DFT results

## amorphous Al2O3 with 7.2 OH per nm², reaction InMe3 → InC2H6* + CH3* (InMe3 = trimethylindium), 1.11 nm² cell
HSE06-D3(BJ)//r2SCAN+rVV10 results
remark: r2SCAN+rVV10 missed its lab check on barriers; one patch of a glass that a learned potential made; the slab has a lower form
energy of the transition state with respect to the separated reactants: -0.93 eV

## a-SiO$_{2}$ with an OH site density of 4.1 sites/nm², reaction O-H* + MoOCl4 → O-MoOCl3* + HCl at a full inhibitor layer of (dimethylamino)trimethylsilane (bound by SiMe3(NMe2) + H* → SiC3H9* + C2H7N; 2.8 per nm²), simulation cell cross-section 1.45 nm²
optB88-vdW//r2SCAN+rVV10 results
remark: not checked against measurements; one patch of a glass that a learned potential made; the slab has a lower form
energy of the transition state with respect to the separated reactants: 1.62 eV
activation barrier relative to the adsorbed state: 2.30 eV
change in transition-state energy on inhibition, inhibited minus uninhibited, most favourable site on each surface: 2.04 eV
reaction energy from the separated reactants to the adsorbed products: 0.42 eV
overall energy change of reaction from isolated reactants to isolated products: 0.78 eV